Simulation summary

1. A15 Ta3Au (space group Pm-3n), +1.5% biaxial strain in the (001) plane, other dimensions held: PET-OMat-S (machine-learned potential) energy relative to the unstrained cell 10.45 meV/atom, mean in-plane stress, positive in tension 5.999 GPa
2. indium scandium aluminum oxide InSc$_{2}$AlO$_{6}$ (space group R3), ε$_{biax}$ = +0.5% in the (0001) plane: DFT (PBEsol) (remark: doubtful: it includes the strain energy of another functional's geometry) energy relative to the unstrained cell -1.798 meV/atom
3. Ti-Mo-Fe compound Ti$_{2}$MoFe (space group P2/m), +2% axial strain along [001] at fixed cross-section: EAM (force field) (remark: doubtful: it relaxed to a cell whose proportions differ from the given one's by over 8%) energy relative to the unstrained cell 4.284 meV/atom, uniaxial stress, positive in tension 4.348 GPa
4. Ga4TeSeS2 (space group P3m1), +2% uniaxial strain along [1-100], other dimensions held: optB88-vdW energy relative to the unstrained cell 2.458 meV/atom, uniaxial stress, positive in tension 1.611 GPa
5. Ni-Cu-Al compound Ni$_{3}$Cu$_{2}$Al$_{5}$ (space group P4/mmm), uniaxial strain ∥ [110]: -3%: PET-OMat-S (machine-learned potential) energy relative to the unstrained cell 5.274 meV/atom, uniaxial stress, positive in tension -4.364 GPa
6. CdHgMg2Se4 (space group Pmm2), +3% shear strain between [010] and [100]: RPBE energy relative to the unstrained cell 0.773 meV/atom, shear stress 0.280 GPa
7. GaBNAs (space group P-6m2), uniaxial strain ∥ [11-20]: -1%: PBE+D3(BJ) energy relative to the unstrained cell 1.698 meV/atom, uniaxial stress, positive in tension -3.372 GPa
8. SrHfO3 (space group P4/mbm), -4.5% biaxial strain in the (110) plane, other dimensions held: DFT (PBE) energy relative to the unstrained cell 81.55 meV/atom, mean in-plane stress, positive in tension -23.45 GPa
9. magnesium tin sulfide MgSnS$_{2}$, isolated sheet, uniaxial strain of +4% parallel to the shortest primitive vector: r2SCAN meta-GGA energy relative to the unstrained cell 5.782 meV/atom, uniaxial stress, positive in tension 1.322 N/m
10. ordered W$_{0.25}$Mo$_{0.75}$S$_{2}$ (space group Pmm2), (010) plane strained biaxially by +2.4%, remaining dimensions unchanged: PET-OMat-S+D3(BJ) (machine-learned potential) energy relative to the unstrained cell 16.93 meV/atom, mean in-plane stress, positive in tension 6.116 GPa
11. BaSrZrTiO$_{6}$ (space group Pmm2), uniaxial strain ∥ [001]: -2.4%: PET-OMAD-S+D3(BJ) (machine-learned potential) energy relative to the unstrained cell 5.845 meV/atom, uniaxial stress, positive in tension -6.230 GPa
12. cubic CsSnBr3 (space group Pm-3m), +1.6% biaxial strain in the (001) plane: DFT (PBEsol) (remark: doubtful) energy relative to the unstrained cell 3.230 meV/atom
13. Sn$_{3}$GeSi$_{2}$N$_{8}$ (space group Pm), ε$_{biax}$ = +1.6% in the (010) plane: SevenNet-0 (machine-learned potential) energy relative to the unstrained cell 6.443 meV/atom, mean in-plane stress, positive in tension 4.503 GPa
14. galena (PbS) (space group Fm-3m), +0.75% biaxial strain in the (001) plane: DFT (PBE) energy relative to the unstrained cell 1.104 meV/atom, mean in-plane stress, positive in tension 0.973 GPa
15. magnesium aluminum oxide Mg$_{3}$Al$_{2}$O$_{6}$ (space group R3m), ε$_{biax}$ = +0.8% in the (0001) plane: rigid-ion Morse (force field) energy relative to the unstrained cell 1.269 meV/atom, mean in-plane stress, positive in tension 2.403 GPa
16. HfTiO4 (space group I-4m2), +1.5% biaxial strain in the (110) plane: CHGNet 0.3.0 (machine-learned potential) energy relative to the unstrained cell 2.707 meV/atom, mean in-plane stress, positive in tension 2.187 GPa
17. cadmium zinc vanadium oxide CdZnV$_{2}$O$_{7}$ (space group C2), ε$_{biax}$ = +1.5% in the (001) plane: DFT-LDA energy relative to the unstrained cell 1.364 meV/atom, mean in-plane stress, positive in tension 1.405 GPa
18. Al2O3 (space group R3m), +0.75% biaxial strain in the (0001) plane: r2SCAN meta-GGA energy relative to the unstrained cell 1.847 meV/atom, mean in-plane stress, positive in tension 4.300 GPa
19. LiV$_{2}$O$_{4}$ spinel, -4.5% axial strain along [001] at fixed cross-section: CHGNet 0.3.0 (machine-learned potential) energy relative to the unstrained cell 5.487 meV/atom, uniaxial stress, positive in tension -4.231 GPa
20. NaCaAsO4 (space group Pnma), +4.5% biaxial strain in the (001) plane, other dimensions held: DFT (PBE) (remark: doubtful) energy relative to the unstrained cell 23.99 meV/atom
21. Rh-Co compound RhCo$_{11}$ (space group Pmm2), (100) plane strained biaxially by +4.5%, remaining dimensions unchanged: MACE-MPA-0 (machine-learned potential) energy relative to the unstrained cell 58.02 meV/atom, mean in-plane stress, positive in tension 16.54 GPa
22. rhombohedral Cr$_{2}$Se$_{3}$ (space group R-3), (0001) plane strained biaxially by +2.4%, remaining dimensions unchanged: SevenNet-l3i5 (machine-learned potential) energy relative to the unstrained cell 10.91 meV/atom, mean in-plane stress, positive in tension 3.395 GPa
23. rhombohedral BaTiO$_{3}$ (space group R3m), ε$_{biax}$ = -1.5% in the (0001) plane: rigid-ion Morse (force field) (remark: doubtful) energy relative to the unstrained cell 7.125 meV/atom, mean in-plane stress, positive in tension -6.093 GPa
24. copper indium gallium oxide Cu$_{2}$InGaO$_{4}$ (space group P-3m1), ε$_{biax}$ = -1.2% in the (0001) plane: DFT (PBE) energy relative to the unstrained cell 2.336 meV/atom, mean in-plane stress, positive in tension -2.511 GPa